Calculated properties

crystal & symmetry & case & functional & remark & result \\
\hline
Mn₂Pt₃Ni₃ intermetallic & P4mm, no. 99 & +3% uniaxial strain along [100], other dimensions held & MACE-MPA-0 (machine-learned potential) & - & energy relative to the unstrained cell 10.74 meV/atom; uniaxial stress, positive in tension 8.201 GPa \\
PtFe intermetallic & R3̄m, no. 166 & -3% biaxial strain in the (0001) plane & optB86b-vdW & not the ground state; doubtful: it includes the strain energy of another functional's geometry & energy relative to the unstrained cell 61.94 meV/atom \\
strontium copper tellurate & I4/m, no. 87 & +1.6% biaxial strain in the (001) plane & MACE-MPA-0 (machine-learned potential) & - & energy relative to the unstrained cell 2.028 meV/atom; mean in-plane stress, positive in tension 1.292 GPa \\
Zn2CdGa2GeO8 & Cm & -1.5% uniaxial strain along [010], other dimensions held & DFT (PBE) & - & energy relative to the unstrained cell 2.081 meV/atom; uniaxial stress, positive in tension -3.469 GPa \\
monoclinic indium(II) selenide & - & +0.75% uniaxial strain along [010] & PBE+D3 & - & energy relative to the unstrained cell 0.225 meV/atom; uniaxial stress, positive in tension 0.351 GPa \\
gallium aluminum oxide Ga₃AlO₆ & Cm, no. 8 & -2.4% biaxial strain in the (100) plane, other dimensions held & DFT (PBE) & - & energy relative to the unstrained cell 16.24 meV/atom; mean in-plane stress, positive in tension -10.25 GPa \\
magnesium zinc oxide Mg₂Zn₃O₅ & R3m, no. 160 & -3% biaxial strain in the (10-10) plane, other dimensions held & MACE-MPA-0 (machine-learned potential) & - & energy relative to the unstrained cell 21.01 meV/atom; mean in-plane stress, positive in tension -9.634 GPa \\
SiGe & Ama2, no. 40 & +1.5% shear strain between [001] and [010] & DFT (PBE) & - & energy relative to the unstrained cell 1.034 meV/atom; shear stress 0.985 GPa \\